Calculated properties

HSE06 at r²SCAN's lattice run on CuAu-I ordered As₂GaIn, Be–vacancy complex (Be(Ga)–V(As)), In and Ga in alternate (001) planes (the real alloy is mostly random), charge +2, Cs symmetry, local vibrational mode: the 3rd highest of 3 finished: harmonic vibrational frequency (64-site supercell, single k-point) = 306 1/cm
DFT (r2SCAN) run on CdTe (F4̄3m), V_Te defect at the 30° Shockley partial with Cd core, Burgers vector 1/6⟨112⟩, line along ⟨110⟩, glide plane (111), core structure: glide set, unreconstructed, one defect per 18.5 Å of line (remark: this method missed its lab check in Si) finished: defect–dislocation interaction energy at EF = Eg/2 above the VBM, attraction counted as positive, charge 0 at the core and +2 in bulk = 0.33 eV, Eb to the dislocation (q = +2, Eb > 0 attractive) = -0.36 eV, Eb to the dislocation (q = 0, Eb > 0 attractive) = 0.72 eV
HISS run on monoclinic O₂Zr (P2₁/c), substitutional Sc on the Zr site, total spin moment of 1 μB in the 0 charge state and 0 μB in the -1 charge state (remark: the same atoms are lower as another defect; the host also self-traps holes; from an extrapolated curve; such barriers missed their lab check, and real ones can be far lower) finished: classical barrier for hole capture at charge state -1 (configuration-coordinate diagram) = 0.01 eV, Marcus hole-capture barrier, q = -1 = 0.01 eV
DFT (r2SCAN) run on Br added to a threefold-coordinated Si atom (bonded to three C) near the interface of SiO₂ with the polar surfaces of 4H-SiC, d = 0.8 Å into 4H-SiC, interface 1: SiO₂/Si-face 4H-SiC(0001) (remark: one site in one model; shallow levels aren't counted; a lower structure may be missing; its depth differs with its charge) finished: charge state stable throughout the bandgap of 4H-SiC = 0.00 e
PBE0-D4//rev-vdW-DF2 run on solid Ti(hmds)2(NMe2)Cl, molecular crystal, P21/c symmetry, primitive-cell Z = 8, hypothetical structure with the Zr analogue as template (remark: the same calculation in rev-vdW-DF2 missed its lab check on differences between like compounds) finished: static sublimation energy without vibrational contributions = 110.4 kJ mol⁻¹, approximate solid-to-gas enthalpy change at 298 K (static energy change − 2RT) = 105.5 kJ mol⁻¹, D4 London dispersion contribution to the sublimation energy (no vibrations) = 130.1 kJ mol⁻¹
PBEsol on HSE06 geometries run on monoclinic HfO₂ (P2₁/c), In–N complex (In(Hf)–N(O)), charge +3, spin 1/2, on the O site with 3 Hf at a mean 2.08 Å, about C1 symmetry, nucleus: O with 1 N at 1.37 Å and 3 Hf at 2.24 to 2.38 Å, 1.37 Å from the atom with the most spin finished: a_iso(¹⁷O) = -5.89 MHz, anisotropic part b of the ¹⁷O hyperfine interaction (A∥ = a_iso + 2b) = -21.2 MHz, nuclear quadrupole coupling constant of ¹⁷O = -11.4 MHz, Voronoi atomic spin population ρ = 0.119 electrons
LAK on r²SCAN geometries run on amorphous oxide of In and Ga in the atomic ratio 1:5, Ga atom (bonded to 4 O at 1.84 to 1.88 Å) (the higher in coupling of 2 such), quenched, defect-free, sample ID 6 (remark: such values missed their lab check; a learned potential made the glass) finished: ⁷¹Ga quadrupole coupling C_Q (eQV_zz/h) = 19.2 MHz
binary-encounter-Bethe (BEB) theory on G0W0 levels//ωB97X-D3(BJ) run on gaseous W(CO)4(py), name: tetracarbonyl(pyridine)tungsten (remark: not checked against measurements) finished: peak electron-impact total ionization cross section (TICS) = 32.4 Å², electron energy at the peak of the ionisation cross section = 78 eV
RPBE//rev-vdW-DF2 run on the reaction Mo(CH2CHCHCH2)3* → Mo(CH2CHCHCH2)2(CH2CHCCH2)* + H* on Mo(110) precovered with 11.4 O per nm², 1.75 nm² cell (remark: the layer has a lower arrangement that the search missed; the barrier may be far too high, as the path may not begin at the reactant's lowest pose; the layer rearranges into a higher form than its reference, and a lower one may exist) finished: forward activation barrier from the adsorbed reactant = 1.57 eV
PBE0-D3(BJ) on a saddle from the learned potential OrbMol-v2 run on bimolecular oxidative-addition reaction between PtCl₂(CO)(g) and GeH₄(g) producing PtH(GeH₃)Cl₂(CO)(g) (remark: not checked against measurements; DFT didn't confirm this saddle) finished: TS electronic energy relative to the isolated reactants (singlet surface, step 2 of 2) = -94.3 kJ mol⁻¹
LAK on r²SCAN geometries run on amorphous oxide of In and Zn in the atomic ratio 2:1, O atom (bonded to 2 In and 2 Zn; 3.55 Å from the defect) at an O vacancy holding two H (charge +2; as one H on metal and a hydroxyl; the missing O was bonded to 3 In and 1 Zn; nearest metals In at 2.1 Å, In at 2.1 Å, In at 2.6 Å, Zn at 2.9 Å and In at 3.2 Å) (remark: such values missed their lab check; a learned potential made the glass) finished: ¹⁷O NMR quadrupolar coupling parameter C_Q = 2.41 MHz
r²SCAN+rVV10 run on ordinary-density a-SiO₂ constructed with a bond-switching algorithm, reaction Si-O + H2 → Si-H + H-O of one molecule with one Si-O bond, for one 1.64 Å Si–O bond selected for low product energy, attacked Si coordinated by 4 O, leaving O by 2 Si, Si–O–Si angle 143° (remark: this method missed its lab check on reaction energies; the glass is a bond-switching model) finished: ΔE_rxn (vs. free molecule + empty glass, negative = favourable) = 0.23 eV
r²SCAN+rVV10 on r²SCAN geometries run on p(2×2)-reconstructed Si(100) (initially bare, buckled dimers) after an uptake of 8.5 F atoms nm⁻², one impact of a neutral 25 eV Ar atom, normal incidence, aim point 0.1 Å from the highest-lying Si, line–atom distances 0.78 Å (F, 1.4 Å above top) and 0.10 Å (Si, at top), 0 K slab (remark: not checked against measurements; one trajectory, not a mean) finished: reaction energy for initial slab + free projectile → relaxed slab + outgoing species at rest = 3.55 eV
HSE06 on r²SCAN geometries run on amorphous oxide of In and Ga in the atomic ratio 1:1, Ga atom (bonded to 5 O and 1 H; to 4 O without the defect; 1.97 Å from the defect) at an O vacancy with one H 2.1 Å away (charge -1; as H on metal; the missing O was bonded to 3 Ga; the metals nearest to the vacant site are Ga at 1.7 Å, In at 1.7 Å, Ga at 2.7 Å, Ga at 3.3 Å and Ga at 3.4 Å) (remark: such values missed their lab check; a learned potential made the glass; metals trap two of the electrons, and in HSE06 such forms are almost never as stable as charge +1; includes a lasting rearrangement of the glass) finished: ⁷¹Ga quadrupole coupling C_Q (eQV_zz/h) = 7.6 MHz
DFT (r2SCAN) run on amorphous 4:1:1 indium-gallium-zinc oxide, O atom (bonded to 1 In, 1 Ga and 1 Zn; 3.03 Å from the defect) at an O vacancy holding one H (charge -1; as H on metal; the missing O was bonded to 2 In, 1 Ga and 1 Zn; nearest metals Zn at 2.0 Å, In at 2.2 Å, In at 2.3 Å, Ga at 2.5 Å and Ga at 3.3 Å) (remark: such values missed their lab check; a learned potential made the glass; it may ionize in a larger cell; metals trap two of the electrons, and in HSE06 such forms are almost never as stable as charge +1) finished: ¹⁷O NMR quadrupolar coupling parameter C_Q = 4.58 MHz, quadrupolar asymmetry = 0.65
DFT (LDA) run on a bilayer of ZrSSe (S-Zr-Se from the bottom) on GaSe in AbbA CbA stacking, sites lettered from the bottom, anions in capitals, strained to a common lattice (remark: not checked against measurements) finished: total energy minus that of the AbbA BaC structure = -22.74 meV per unit cell, van der Waals gap (distance between facing atomic planes) = 2.886 Å, Δφ (electrostatic potential in vacuum, above minus below) = -139.9 mV, interlayer shear mode frequency in the rigid-layer approximation = 17.6 1/cm, LB mode frequency (rigid-layer approximation) = 32.9 1/cm
RPBE run on N adatom on a bare Ru(101̄0) slab, coverage of 1.09 × 10¹⁴ cm⁻² (remark: the same calculation in r2SCAN+rVV10 missed its lab check) finished: E_ads (negative for stable adsorption) = -5.47 eV, adsorption energy with respect to 1/2 N₂(g) = -0.41 eV
DFT-PBEsol run on Ru diffusion along the coincidence interface of Rh(111) with Si-terminated 3C-SiC(111), coincidence-site match of 4:3 surface cells, θ = 30°, SiC strain 0.7%, 0.7% (remark: the same calculation in r2SCAN missed its lab check; an idealized interface; not relaxed in its magnetic state) finished: segregation energy from the energetically most favorable site in bulk rhodium (negative if exothermic) = 0.01 eV
HSE06-D3(BJ)//r²SCAN+rVV10 with a CCSD(T) cluster correction run on Ge(111) with one H on each top Ge atom, etch step I(g) → I (on the site's own Ge), with none of the surface's bonds parted (the first reaction of I• near the Ge-Ge back bond of (*Ge)3GeI), 1.25 nm^2 surface supercell (remark: not checked against measurements; without the halogen atom's spin-orbit coupling) finished: initial-state adsorption energy E_ads (negative values indicate binding) = -0.38 eV
binary-encounter-Bethe (BEB) theory on G0W0 levels//ωB97X-D3(BJ) run on gaseous CrMe, name: methylchromium (remark: not checked against measurements) finished: electron-impact TICS at 50 eV = 8.50 Å², electron-impact TICS at 70 eV = 8.82 Å², electron-impact TICS at 100 eV = 8.58 Å², electron-impact TICS at 200 eV = 6.98 Å², electron-impact TICS at 500 eV = 4.26 Å², electron-impact TICS at 1000 eV = 2.63 Å²
TASK run on V_O near the SiO₂/Ge(001) interface, layer: amorphous SiO₂, distance from interface 2: 4.0 Å, bonded atoms: 2 Si (remark: one site in one model; shallow levels aren't counted) finished: single stable charge state over the full range of EF in the Ge gap = 0.00 e
PBEsol on HSE06 geometries run on zinc blende GeSi, Ga–vacancy complex (Ga(Si)–V(Si)), an ordered alloy, charge 0, spin 1/2, about C1 symmetry, nucleus: Ga with 4 Ge at 2.42 to 2.56 Å, part of the defect, 4.38 Å from the atom with the most spin finished: Voronoi atomic spin population ρ = 0.006 electrons
DFT (r2SCAN) run on amorphous 3:2:1 indium-gallium-zinc oxide, Zn atom (bonded to 5 O; 2.41 Å from the defect) at an O vacancy (charge +2; the missing O was bonded to 1 In, 2 Ga and 1 Zn; nearest metals Zn at 2.4 Å, Ga at 2.5 Å, In at 2.8 Å, Ga at 2.9 Å and Ga at 3.5 Å) (remark: such values missed their lab check; a learned potential made the glass) finished: nuclear quadrupole coupling constant C_Q of ⁶⁷Zn = 24.4 MHz, quadrupolar asymmetry = 0.28
ωB97M-V/SMD//B3LYP-D4 run on formation of [Si(O)(OH)(OSiH₃)₂]⁻ and SiH₃(OH) from [Si(O)(OSiH₃)₃]⁻ and H₂O in aqueous solution, pure water as a continuum only, non-dissociated solutes at 1 mol/L (remark: checked against only a few measurements) finished: ΔrG(25 °C) = 8.6 kJ mol⁻¹, reaction energy (electronic, no ZPE or thermal corrections) = 23.3 kJ mol⁻¹